trigonal Li2SrSiO4 (space group P3_121, trigonal), at 5 GPa by PET-OMat-S (machine-learned potential) -> volume per atom 11.1 Å³ per atom